Computed values

| Compound | Symmetry | System | Theory | Remark | Result |
|---|---|---|---|---|---|
| bixbyite In2O3 | Ia-3, No. 206 | Si_In–Zn_In pair, charge +1, spin 1/2, on the In site with 6 O at a mean 2.19 Å and the In site with 6 O at a mean 2.19 Å, about C1 symmetry, nucleus: O with 1 Si at 1.65 Å and 1 In at 2.33 Å, 2.23 Å from the atom with the most spin | DD-PBE0 on HSE06 geometries | a lower, rearranged state exists | isotropic ¹⁷O hyperfine constant A_iso -46.3 MHz; ¹⁷O dipolar hyperfine coupling T (A∥ = a_iso + 2T) -68.6 MHz; ¹⁷O NQCC 6.97 MHz; net spin within the atom's Voronoi cell 0.416 electrons |
| monoclinic ZrO2 | - | Ta_Zr defect, charge 0, spin 1/2, about C1 symmetry, nucleus: O with 1 Ta at 2.12 Å and 3 Zr at 2.16 to 2.27 Å, 2.12 Å from the atom with the most spin | r2SCAN on HSE06 geometries | in a test radical the isotropic part was over 25% off the all-electron value | isotropic ¹⁷O hyperfine constant A_iso -1.75 MHz; ¹⁷O dipolar hyperfine coupling T (A∥ = a_iso + 2T) -2.81 MHz |
| α-Al2O3 | R-3c, No. 167 | N_O–Si_Al pair, charge -1, spin 1/2, about C1 symmetry, nucleus: O with 3 Al at 1.79 to 1.91 Å, 2.37 Å from the atom with the most spin | PBEsol on HSE06 geometries | this charge is never the stable one | isotropic ¹⁷O hyperfine constant A_iso -80.1 MHz; ¹⁷O dipolar hyperfine coupling T (A∥ = a_iso + 2T) -8.76 MHz; ¹⁷O NQCC 2.43 MHz; net spin within the atom's Voronoi cell 0.071 electrons |
| monoclinic HfO2 | P21/c | La on Hf's site next to interstitial Cu, charge +1, spin 1/2, about C1 symmetry, nucleus: O with 1 Cu at 1.91 Å, 2 Hf at 2.14 to 2.15 Å and 1 La at 2.42 Å, 1.91 Å from the atom with the most spin | r2SCAN on HSE06 geometries | in a test radical the isotropic part was over 25% off the all-electron value | isotropic ¹⁷O hyperfine constant A_iso -33.6 MHz; ¹⁷O dipolar hyperfine coupling T (A∥ = a_iso + 2T) -18.4 MHz |
| β-Ga2O3 | C2/m | Li on Ga's site next to a vacancy of O, charge -1, spin 1/2, on the O site with 3 Ga at a mean 1.91 Å and the Ga site with 6 O at a mean 2.00 Å, about C1 symmetry, nucleus: O with 3 Ga at 1.85 to 1.91 Å, 3.45 Å from the atom with the most spin | HSE06 hybrid DFT | this charge is never the stable one | isotropic ¹⁷O hyperfine constant A_iso -14.2 MHz; ¹⁷O dipolar hyperfine coupling T (A∥ = a_iso + 2T) -2.21 MHz; ¹⁷O NQCC 6.89 MHz; EFG asymmetry (V_xx − V_yy)/V_zz 0.17; net spin within the atom's Voronoi cell 0.018 electrons; s-projected spin magnetization within the atom's PAW sphere 0.002 electrons |
| alpha-quartz GeO2 | P3121, No. 152 | F_O–Y_Ge pair, charge -1, spin 1/2, about C1 symmetry, nucleus: O with 2 Ge at 1.74 to 1.77 Å, 1.77 Å from the atom with the most spin | PBEsol on HSE06 geometries | this charge is never the stable one | isotropic ¹⁷O hyperfine constant A_iso -34.6 MHz; ¹⁷O dipolar hyperfine coupling T (A∥ = a_iso + 2T) -10.8 MHz; ¹⁷O NQCC -7.16 MHz; net spin within the atom's Voronoi cell 0.066 electrons |
| HfZrO4 | Pc | Al on Zr's site next to W on Hf's site, polar orthorhombic phase, Hf and Zr in alternate (001) planes, charge 0, spin 1/2, about C1 symmetry, nucleus: O with 1 W at 1.97 Å, 1 Hf at 2.19 Å and 1 Zr at 2.26 Å, 1.97 Å from the atom with the most spin | r2SCAN on HSE06 geometries | in a test radical the isotropic part was over 25% off the all-electron value | isotropic ¹⁷O hyperfine constant A_iso -2.52 MHz; ¹⁷O dipolar hyperfine coupling T (A∥ = a_iso + 2T) -5.26 MHz |
| hexagonal La2O3 | P-3m1, No. 164 | Y_La–O_i pair, charge -1, spin 1/2, about Cs symmetry, nucleus: O with 1 O at 2.09 Å and 5 La at 2.35 to 3.22 Å, 2.09 Å from the atom with the most spin | r2SCAN on HSE06 geometries | this charge is never the stable one; in a test radical the isotropic part was over 25% off the all-electron value | isotropic ¹⁷O hyperfine constant A_iso -125 MHz; ¹⁷O dipolar hyperfine coupling T (A∥ = a_iso + 2T) -64.9 MHz |
| HfSiO4 | I41/amd | La on Hf's site next to Ti on Hf's site, charge +1, spin 1, about C1 symmetry, nucleus: O with 1 Si at 1.64 Å and 1 Hf at 2.07 Å, with the most spin | r2SCAN on HSE06 geometries | in a test radical the isotropic part was over 25% off the all-electron value | isotropic ¹⁷O hyperfine constant A_iso -42.9 MHz; ¹⁷O dipolar hyperfine coupling T (A∥ = a_iso + 2T) -44.8 MHz |
| monoclinic ZnGaInO4 | P2/m, No. 10 | Mn_Ga defect, Ga and Zn ordered in rows, charge -1, spin 5/2, about Cs symmetry, nucleus: O with 1 Ga at 1.84 Å, 2 Zn at 1.94 to 2.19 Å and 1 Mn at 2.07 Å, 2.07 Å from the atom with the most spin, mean of 2 alike | r2SCAN on HSE06 geometries | in a test radical the isotropic part was over 25% off the all-electron value | isotropic ¹⁷O hyperfine constant A_iso -10.2 MHz; ¹⁷O dipolar hyperfine coupling T (A∥ = a_iso + 2T) -0.84 MHz |
| α-quartz SiO2 | - | As_Si–Sn_Si pair, charge 0, spin 1/2, about C1 symmetry, nucleus: O with 1 Si at 1.63 Å and 1 As at 1.83 Å, 1.83 Å from the atom with the most spin | HSE06 hybrid DFT | this charge is never the stable one | isotropic ¹⁷O hyperfine constant A_iso -138 MHz; ¹⁷O dipolar hyperfine coupling T (A∥ = a_iso + 2T) -37.7 MHz; ¹⁷O NQCC -6.16 MHz; EFG asymmetry (V_xx − V_yy)/V_zz 0.60; net spin within the atom's Voronoi cell 0.220 electrons; s-projected spin magnetization within the atom's PAW sphere 0.017 electrons |
| wurtzite ZnO | P63mc | Ag on Zn's site next to interstitial Li, charge +1, spin 1/2, about Cs symmetry, nucleus: O with 4 Zn at 1.94 to 1.98 Å, 4.55 Å from the atom with the most spin | r2SCAN on HSE06 geometries | in a test radical the isotropic part was over 25% off the all-electron value | isotropic ¹⁷O hyperfine constant A_iso -2.83 MHz; ¹⁷O dipolar hyperfine coupling T (A∥ = a_iso + 2T) -2.79 MHz |